Relaxed structures from a DFT study of the Ga vacancy at the Ga core of the Frank partial of vacancy type in GaAs (F-43m)

They can include metastable forms and reference structures, such as a clean host or a free molecule. Learned potentials proposed many of the starting structures, and made any amorphous part.

The defect in the dipole's cell (As308Ga307, charge -2, net moment 1 μB), relaxed in r2SCAN:
615
Lattice="21.3215 -21.2769 -1.8854 20.0624 21.2769 1.9412 0 0 16.0337" pbc="T T T"
As 23.98 -11.861 0.05
Ga 26.302 -11.012 0.03
As 26.301 -8.545 0.034
Ga 28.541 -7.528 0.011
As 33.069 -7.421 0.034
Ga 7.867 -6.645 0.043
As 28.453 -5.078 0.026
Ga 24.02 -4.511 0.042
As 7.913 -4.176 0.033
Ga 30.645 -4.064 0.033
As 35.294 -3.718 0.049
Ga 10.277 -3.618 -0.036
Ga 3.36 -2.961 0.029
As 24.187 -2.086 0.041
Ga 26.509 -1.219 0.024
As 3.502 -0.474 0.041
As 37.73 -0.349 0.047
As 19.112 -18.339 0.089
Ga 21.498 -17.576 0.092
As 21.59 -15.111 0.071
Ga 23.95 -14.329 0.06
Ga 16.944 -14.104 0.075
As 17.004 -11.637 0.068
Ga 19.349 -10.945 0.063
Ga 12.429 -10.412 0.075
As 19.383 -8.494 0.061
As 12.445 -7.957 0.086
Ga 21.707 -7.744 0.052
Ga 14.812 -7.391 0.057
Ga 35.28 -6.24 0.053
As 21.719 -5.298 0.053
As 14.843 -4.96 0.058
Ga 17.188 -4.324 0.065
Ga 37.653 -2.842 0.054
As 17.238 -1.905 0.087
Ga 19.554 -1.174 0.068
Ga 12.688 -0.594 0.089
Ga 14.946 2.124 0.213
As 12.59 1.742 0.861
Ga 9.48 7.585 1.798
Ga 31.791 0.974 1.861
As 7.37 6.19 1.937
As 14.089 7.668 1.924
As 9.54 10.049 1.879
As 16.311 11.033 1.95
Ga 11.687 11.361 1.915
Ga 27.469 -14.281 2.033
As 27.482 -11.773 2.039
Ga 29.687 -10.591 2.01
As 29.752 -8.119 2.028
Ga 25.149 -7.755 2.047
Ga 31.876 -6.745 2.037
As 4.505 -3.847 2.032
Ga 6.891 -3.176 2.042
Ga 34.093 -2.855 2.036
Ga 23.014 -1.258 2.034
As 7.162 -0.67 2.032
As 34.065 -0.27 2.033
Ga 4.816 0.311 2.024
Ga 38.963 0.457 2.05
As 23 1.172 2.043
Ga 25.323 1.923 2.03
As 4.975 2.816 2.006
As 32.154 3.458 2.003
Ga 7.385 3.609 2.011
Ga 34.532 4.018 2.017
As 25.317 4.336 2.023
As 18.536 4.525 2.045
Ga 27.676 4.875 1.999
Ga 20.828 5.297 2.027
As 34.652 6.509 2.01
As 27.732 7.321 1.999
As 20.848 7.738 1.995
Ga 30.104 7.849 2.007
Ga 23.165 8.469 1.997
Ga 16.335 8.589 1.965
As 30.125 10.307 1.999
As 23.191 10.914 1.983
Ga 25.533 11.589 1.988
Ga 18.617 11.867 1.965
As 25.566 14.039 1.977
As 18.643 14.323 1.954
Ga 20.983 15.102 1.966
As 21.051 17.562 1.957
As 22.685 -18.406 2.099
Ga 17.937 -17.491 2.091
As 25.127 -15.145 2.066
As 18.065 -15.012 2.078
Ga 20.426 -14.276 2.076
As 20.482 -11.812 2.067
As 13.546 -11.346 2.068
Ga 22.819 -11.041 2.056
Ga 15.897 -10.72 2.071
As 22.841 -8.584 2.056
As 15.921 -8.269 2.072
As 8.959 -7.58 2.053
Ga 18.268 -7.62 2.065
Ga 11.307 -6.972 2.06
As 25.138 -5.31 2.051
As 18.293 -5.183 2.069
As 11.322 -4.49 2.063
Ga 20.608 -4.449 2.058
Ga 27.377 -4.342 2.102
As 31.897 -4.186 2.073
Ga 13.729 -4.114 2.063
As 20.696 -2.014 2.054
As 27.643 -1.94 2.127
As 13.697 -1.718 2.069
Ga 16.073 -1.07 2.077
As 16.25 1.323 2.089
Ga 18.52 2.094 2.06
Ga 13.984 5.271 2.128
As 11.562 4.76 2.523
As 12.74 1.501 3.379
As 10.853 6.896 3.674
Ga 29.527 -1.65 3.82
Ga 12.898 8.294 3.91
As 12.894 10.731 3.924
As 15.153 14.261 3.942
As 17.512 17.602 3.948
As 19.978 20.877 3.947
Ga 26.283 -11.03 4.047
As 12.447 -7.945 4.042
Ga 28.517 -7.564 4.042
As 33.073 -7.427 4.035
As 35.285 -3.716 4.042
Ga 3.358 -2.965 4.029
Ga 19.555 -1.166 4.047
As 3.502 -0.48 4
Ga 1.168 0.396 3.995
As 30.548 0.52 3.978
Ga 35.363 0.516 4.023
Ga 21.866 2.01 4.046
Ga 15.033 2.123 4.024
As 8.557 2.612 4.042
As 35.62 3.047 4.028
Ga 3.756 3.651 3.992
As 28.732 4.091 4.049
As 21.919 4.446 4.036
Ga 31.122 4.45 4.023
Ga 24.232 5.175 4.037
Ga 17.428 5.348 4.047
As 31.208 6.916 4.014
Ga 33.57 7.469 4.016
As 24.276 7.608 4.001
As 17.438 7.783 3.99
Ga 26.62 8.248 3.982
Ga 19.737 8.583 3.999
As 26.646 10.687 3.985
As 19.752 11.032 3.977
Ga 29.018 11.237 3.999
Ga 15.136 11.782 3.953
Ga 22.079 11.789 3.984
As 22.123 14.246 3.973
Ga 24.477 14.957 3.983
Ga 17.473 15.134 3.956
Ga 19.879 18.4 3.957
As 19.111 -18.342 4.099
Ga 21.498 -17.583 4.104
As 21.586 -15.118 4.083
Ga 23.944 -14.34 4.074
Ga 16.941 -14.112 4.08
As 23.968 -11.874 4.063
As 17 -11.646 4.073
Ga 19.346 -10.951 4.071
Ga 12.435 -10.401 4.057
As 26.286 -8.57 4.051
As 19.376 -8.502 4.069
Ga 21.699 -7.754 4.062
Ga 14.81 -7.373 4.082
Ga 7.864 -6.651 4.059
Ga 35.281 -6.238 4.051
As 21.701 -5.312 4.064
As 28.51 -5.173 4.064
As 14.834 -4.935 4.09
Ga 23.998 -4.534 4.062
Ga 17.183 -4.322 4.073
As 7.903 -4.183 4.063
Ga 30.529 -3.804 4.087
Ga 37.646 -2.842 4.061
As 24.046 -2.107 4.083
As 17.239 -1.902 4.059
Ga 26.314 -1.269 4.065
Ga 12.694 -0.786 4.126
As 37.719 -0.347 4.051
Ga 8.242 0.106 4.146
As 26.38 1.121 4.065
As 19.56 1.265 4.089
As 15.163 4.517 4.09
Ga 10.269 -3.651 4.168
Ga 11.034 3.105 4.245
As 10.344 -1.235 4.808
Ga 28.608 1.79 4.794
Ga 9.561 7.351 5.791
As 9.601 9.908 5.831
As 7.354 6.153 5.901
As 13.996 7.542 5.944
Ga 11.683 11.345 5.918
Ga 27.503 -14.307 6.048
As 27.496 -11.798 6.038
Ga 29.724 -10.653 5.962
As 29.783 -8.177 6.011
Ga 31.892 -6.752 6.041
As 4.472 -3.862 6.041
As 34.13 -0.331 6.039
Ga 4.671 0.333 6.026
Ga 31.913 0.847 6.008
Ga 25.221 1.905 6.05
As 4.956 2.819 5.996
As 32.15 3.393 6.022
Ga 7.38 3.603 6.017
Ga 34.519 4.01 6.03
As 25.339 4.334 6.034
Ga 27.673 5.04 6.029
Ga 20.812 5.287 6.042
As 34.647 6.501 6.023
As 27.713 7.44 6.015
As 20.859 7.73 6
Ga 30.109 7.865 6.013
Ga 16.252 8.523 5.985
Ga 23.174 8.47 6.004
As 30.133 10.321 6.006
As 23.192 10.912 5.99
As 16.287 10.988 5.964
Ga 25.538 11.568 5.996
Ga 18.596 11.844 5.977
As 25.567 14.023 5.99
As 18.632 14.307 5.964
Ga 20.974 15.093 5.973
As 21.048 17.556 5.962
As 22.696 -18.406 6.112
Ga 17.934 -17.492 6.099
As 25.143 -15.148 6.076
As 18.061 -15.012 6.088
Ga 20.421 -14.277 6.084
As 20.479 -11.813 6.076
As 13.535 -11.326 6.075
Ga 22.816 -11.04 6.067
Ga 15.894 -10.736 6.077
As 22.841 -8.582 6.065
As 15.919 -8.29 6.075
Ga 25.15 -7.75 6.056
As 8.974 -7.588 6.063
Ga 18.262 -7.628 6.074
Ga 11.357 -7.098 6.074
As 25.15 -5.303 6.059
As 18.28 -5.194 6.076
As 11.407 -4.671 6.08
Ga 20.592 -4.458 6.068
Ga 27.407 -4.351 6.064
As 31.896 -4.245 6.051
Ga 13.739 -4.01 6.097
Ga 6.838 -3.176 6.058
Ga 34.08 -2.931 6.052
As 20.622 -2.024 6.075
As 27.725 -1.933 6.063
As 13.844 -1.566 6.134
Ga 22.926 -1.258 6.072
Ga 16.191 -1.028 6.079
As 6.921 -0.652 6.078
Ga 38.967 0.453 6.056
As 22.934 1.169 6.057
As 16.05 1.376 6.13
Ga 18.385 2.11 6.078
As 18.508 4.537 6.071
Ga 13.89 5.091 6.077
As 12.106 3.447 6.382
As 10.371 -1.189 7.339
Ga 28.606 1.803 7.269
As 10.711 6.894 7.847
Ga 12.824 8.238 7.933
As 12.876 10.698 7.93
As 15.145 14.262 7.948
Ga 26.295 -11.033 8.047
Ga 28.542 -7.601 8.028
As 33.074 -7.435 8.048
As 28.521 -5.199 8.041
As 7.914 -4.176 8.05
Ga 10.278 -3.617 7.981
Ga 3.359 -2.962 8.045
Ga 26.346 -1.256 8.042
Ga 8.313 0.21 7.968
Ga 1.169 0.397 8.033
As 30.535 0.482 8.028
As 26.389 1.133 8.04
As 8.595 2.825 8.035
As 35.618 3.042 8.035
Ga 3.775 3.649 8.003
As 28.733 4.099 8.017
As 21.921 4.45 8.045
Ga 31.123 4.455 8.017
Ga 24.229 5.183 8.022
As 31.209 6.918 8.017
Ga 33.567 7.482 8.022
As 24.271 7.614 8.017
As 17.448 7.782 7.987
Ga 26.615 8.253 8.039
Ga 19.744 8.578 7.996
As 26.642 10.689 8.015
As 19.752 11.028 7.983
Ga 29.014 11.233 8.011
Ga 15.113 11.778 7.956
Ga 22.078 11.784 7.992
As 22.114 14.239 7.981
Ga 24.465 14.945 7.988
Ga 17.467 15.135 7.962
As 17.512 17.605 7.954
Ga 19.884 18.404 7.964
As 20.001 20.881 7.955
As 19.109 -18.341 8.104
Ga 21.495 -17.58 8.107
As 21.587 -15.116 8.087
Ga 23.946 -14.338 8.077
Ga 16.942 -14.108 8.092
As 23.975 -11.873 8.066
As 17 -11.641 8.085
Ga 19.345 -10.95 8.08
Ga 12.428 -10.414 8.092
As 26.296 -8.576 8.05
As 19.375 -8.501 8.078
As 12.443 -7.959 8.103
Ga 21.697 -7.753 8.069
Ga 14.809 -7.394 8.074
Ga 7.867 -6.645 8.06
Ga 35.279 -6.247 8.068
As 21.7 -5.309 8.07
As 14.838 -4.962 8.075
Ga 23.999 -4.534 8.06
Ga 17.181 -4.326 8.082
Ga 30.554 -3.846 8.053
As 35.289 -3.725 8.064
Ga 37.645 -2.846 8.07
As 24.067 -2.104 8.059
As 17.216 -1.906 8.104
Ga 29.493 -1.695 8.058
Ga 19.523 -1.169 8.086
Ga 12.691 -0.594 8.106
As 3.502 -0.476 8.057
As 37.716 -0.351 8.061
Ga 35.361 0.511 8.054
As 19.559 1.262 8.056
Ga 21.86 2.016 8.062
Ga 10.699 4.39 8.136
As 15.107 4.53 8.12
Ga 17.386 5.35 8.082
Ga 14.947 2.125 8.231
As 12.591 1.741 8.879
Ga 9.482 7.578 9.815
As 14.084 7.673 9.94
As 9.543 10.038 9.895
Ga 11.688 11.355 9.93
Ga 29.695 -10.609 10.033
As 29.773 -8.151 10.046
Ga 27.409 -4.357 10.03
As 31.902 -4.254 10.048
As 4.504 -3.847 10.049
As 27.711 -1.935 10.041
As 7.162 -0.671 10.05
Ga 4.817 0.31 10.04
Ga 31.863 0.964 10.049
As 4.975 2.814 10.023
As 32.153 3.454 10.04
Ga 7.386 3.607 10.026
Ga 34.534 4.019 10.038
As 25.302 4.35 10.044
As 7.37 6.185 9.954
As 34.649 6.508 10.028
As 27.729 7.334 10.028
As 20.848 7.739 10.015
Ga 30.106 7.842 10.026
Ga 23.165 8.47 10.02
Ga 16.332 8.59 9.982
As 30.125 10.302 10.016
As 23.191 10.915 10.002
As 16.306 11.034 9.966
Ga 25.534 11.586 10.012
Ga 18.614 11.866 9.982
As 25.567 14.037 9.997
As 18.639 14.323 9.971
Ga 20.981 15.101 9.983
As 21.05 17.561 9.974
As 22.684 -18.407 10.115
Ga 17.938 -17.492 10.108
As 25.126 -15.148 10.083
As 18.065 -15.012 10.096
Ga 20.426 -14.277 10.093
Ga 27.47 -14.287 10.051
As 20.482 -11.813 10.083
As 27.485 -11.782 10.056
As 13.545 -11.347 10.086
Ga 22.819 -11.042 10.072
Ga 15.895 -10.722 10.089
As 22.843 -8.584 10.069
As 15.918 -8.271 10.089
Ga 25.152 -7.754 10.054
As 8.958 -7.581 10.069
Ga 18.264 -7.623 10.083
Ga 11.306 -6.973 10.078
Ga 31.895 -6.755 10.054
As 25.151 -5.306 10.056
As 18.284 -5.187 10.086
As 11.322 -4.491 10.081
Ga 20.597 -4.452 10.075
Ga 13.728 -4.114 10.082
Ga 6.891 -3.177 10.06
Ga 34.067 -2.914 10.061
As 20.651 -2.016 10.072
As 13.696 -1.719 10.09
Ga 22.95 -1.246 10.053
Ga 16.07 -1.069 10.102
As 34.079 -0.301 10.053
Ga 38.959 0.455 10.062
As 22.988 1.18 10.063
As 16.249 1.323 10.11
Ga 25.308 1.942 10.06
Ga 18.519 2.094 10.084
As 18.536 4.526 10.065
Ga 27.655 4.895 10.053
Ga 13.983 5.274 10.144
Ga 20.827 5.298 10.05
As 11.562 4.761 10.538
As 12.74 1.5 11.398
As 10.852 6.895 11.696
Ga 12.894 8.298 11.93
As 12.889 10.735 11.946
Ga 28.517 -7.569 12.033
As 28.508 -5.179 12.032
Ga 30.534 -3.823 12.01
Ga 3.358 -2.964 12.044
As 24.047 -2.105 12.045
As 3.501 -0.479 12.016
Ga 1.167 0.396 12.01
Ga 15.031 2.124 12.044
As 35.621 3.048 12.047
Ga 3.756 3.649 12.008
As 31.209 6.913 12.035
Ga 33.57 7.467 12.036
As 24.276 7.609 12.024
As 17.436 7.785 12.007
Ga 26.623 8.239 12.021
Ga 19.735 8.583 12.018
As 26.647 10.681 12.01
As 19.75 11.033 11.994
Ga 29.018 11.236 12.015
Ga 15.133 11.783 11.971
Ga 22.078 11.789 12.003
As 22.122 14.246 11.99
As 15.15 14.261 11.963
Ga 24.476 14.957 12
Ga 17.47 15.133 11.974
As 17.51 17.602 11.963
Ga 19.877 18.399 11.972
As 19.975 20.876 11.961
As 19.112 -18.341 12.116
Ga 21.498 -17.583 12.12
As 21.586 -15.118 12.1
Ga 23.944 -14.341 12.09
Ga 16.942 -14.11 12.098
As 23.968 -11.874 12.079
As 17.002 -11.644 12.09
Ga 19.347 -10.95 12.088
Ga 26.283 -11.032 12.058
Ga 12.434 -10.402 12.075
As 26.286 -8.572 12.06
As 19.377 -8.501 12.085
As 12.446 -7.946 12.059
Ga 21.7 -7.753 12.074
Ga 14.81 -7.373 12.1
As 33.075 -7.43 12.066
Ga 7.864 -6.651 12.076
Ga 35.282 -6.24 12.078
As 21.702 -5.311 12.075
As 14.834 -4.936 12.109
Ga 24 -4.533 12.056
Ga 17.183 -4.322 12.094
As 7.903 -4.183 12.08
As 35.288 -3.719 12.068
Ga 37.647 -2.842 12.077
As 17.238 -1.902 12.086
Ga 26.314 -1.266 12.06
Ga 19.555 -1.166 12.082
Ga 12.695 -0.786 12.147
As 37.724 -0.348 12.065
As 30.581 0.49 12.086
Ga 35.372 0.518 12.051
As 26.408 1.124 12.061
As 19.563 1.265 12.113
Ga 21.869 2.009 12.076
As 8.556 2.612 12.059
As 28.74 4.067 12.075
As 21.919 4.445 12.06
Ga 31.125 4.448 12.068
As 15.162 4.52 12.107
Ga 24.231 5.176 12.069
Ga 17.427 5.349 12.067
Ga 10.269 -3.651 12.186
Ga 29.53 -1.665 12.207
Ga 8.242 0.107 12.163
Ga 11.033 3.107 12.26
As 10.344 -1.235 12.827
Ga 28.634 1.773 12.865
Ga 9.56 7.352 13.815
As 7.354 6.153 13.921
As 9.601 9.908 13.862
Ga 11.684 11.344 13.95
Ga 29.717 -10.636 13.986
As 29.764 -8.146 14.03
Ga 27.379 -4.335 13.991
As 31.898 -4.188 14.028
As 27.674 -1.939 13.968
Ga 4.67 0.333 14.043
As 4.956 2.819 14.013
Ga 7.38 3.603 14.034
As 34.65 6.502 14.042
As 27.721 7.399 14.044
As 13.994 7.544 13.963
As 20.859 7.73 14.018
Ga 30.106 7.868 14.031
Ga 16.25 8.525 14.003
Ga 23.174 8.468 14.025
As 30.13 10.322 14.022
As 23.192 10.912 14.008
As 16.285 10.989 13.982
Ga 25.538 11.569 14.015
Ga 18.595 11.845 13.994
As 25.566 14.024 14.007
As 18.631 14.309 13.981
Ga 20.973 15.094 13.99
As 21.047 17.557 13.978
As 22.696 -18.404 14.129
Ga 17.937 -17.489 14.117
As 25.143 -15.145 14.093
As 18.064 -15.009 14.105
Ga 20.423 -14.275 14.102
Ga 27.502 -14.302 14.067
As 20.481 -11.81 14.093
As 27.494 -11.789 14.055
As 13.538 -11.323 14.092
Ga 22.816 -11.038 14.083
Ga 15.897 -10.731 14.094
As 22.84 -8.581 14.079
As 15.924 -8.286 14.092
Ga 25.147 -7.75 14.063
As 8.973 -7.587 14.08
Ga 18.267 -7.624 14.091
Ga 11.357 -7.098 14.091
Ga 31.879 -6.75 14.059
As 25.14 -5.306 14.064
As 18.289 -5.189 14.093
As 11.407 -4.671 14.097
Ga 20.604 -4.455 14.084
Ga 13.74 -4.01 14.115
As 4.471 -3.86 14.057
Ga 6.837 -3.175 14.075
Ga 34.113 -2.881 14.077
As 20.668 -2.022 14.093
Ga 22.992 -1.268 14.09
Ga 16.193 -1.028 14.104
As 6.92 -0.65 14.095
As 34.146 -0.305 14.061
Ga 38.971 0.454 14.073
As 22.962 1.161 14.075
As 16.05 1.376 14.148
Ga 25.255 1.888 14.063
Ga 18.386 2.109 14.099
As 32.157 3.393 14.059
Ga 34.52 4.011 14.052
As 25.35 4.321 14.053
As 18.507 4.537 14.09
Ga 27.698 4.986 14.077
Ga 13.887 5.093 14.095
Ga 20.811 5.286 14.064
As 13.846 -1.566 14.155
Ga 31.897 0.841 14.171
As 12.103 3.45 14.399
As 10.37 -1.189 15.357
Ga 28.771 1.623 15.353
As 10.711 6.893 15.869
As 30.55 0.028 16.032
Ga 8.312 0.21 15.985
Ga 3.776 3.652 16.02
As 28.775 3.991 16.039
Ga 31.135 4.479 16.033
Ga 24.237 5.17 16.038
As 31.208 6.935 16.033
Ga 33.569 7.486 16.039
As 24.275 7.605 16.033
As 17.447 7.783 16.002
Ga 12.825 8.234 15.956
Ga 19.743 8.58 16.012
As 12.88 10.695 15.955
As 26.643 10.684 16.029
As 19.752 11.029 15.999
Ga 29.013 11.234 16.028
Ga 15.115 11.777 15.976
Ga 22.078 11.785 16.008
As 22.114 14.24 15.997
As 15.148 14.261 15.971
Ga 24.464 14.948 16.004
Ga 17.47 15.136 15.981
As 17.515 17.606 15.971
Ga 19.886 18.405 15.981
As 20.003 20.881 15.972
Ga 1.169 0.398 16.051
Ga 35.378 0.509 16.079
As 26.452 1.155 16.05
As 19.569 1.258 16.07
Ga 21.874 2.007 16.074
As 8.594 2.826 16.054
As 35.626 3.042 16.053
As 21.926 4.443 16.061
As 15.105 4.53 16.135
Ga 17.384 5.351 16.098
Ga 26.619 8.247 16.051
Ga 10.699 4.389 16.156
